Simulation summary

crystal & symmetry & system & theory & remark & result \\
\hline
GeSb₂Te₄ & R3m & - & optB88-vdW & - & mean atomic volume 32.1 Å³ per atom \\
LiSi₂N₃ & Cmc2₁ & - & PET-OMat-S (machine-learned potential) & - & formation energy from the elements -1.21 eV/atom \\
orthorhombic MgGeN2 & Pna21 & (100) surface, 5.5 Å film & PW91 & - & ionization energy 4.73 eV \\
In2GaAlAs4 & Cm & - & PBEsol & - & formation energy from the elements -0.26 eV/atom \\
CoSnO₃ & R32 & - & PW91 & doubtful & N(E) within ~0.4 eV of E_F 0.405 states/eV per atom; spin polarization around the Fermi energy -88.56 % \\
In₃GaSe₂S₂ & P3m1 & aluminum-on-gallium substitution, 1-in-4 doping, with -3% equibiaxial strain parallel to (0001) & HSE06@PBE & doubtful & computed maximum bandgap in the neighbourhood of the Fermi energy 1.971 eV \\
Ru2ZnSi & P4/mmm & - & PET-OMAD-S (machine-learned potential) & without LO-TO splitting & ω_max(Γ) 327 cm^-1 \\
SnSi₃C₂Ge₂ & Pmm2 & - & LDA & - & N(E) within ~0.4 eV of E_F 0.243 states/eV per atom \\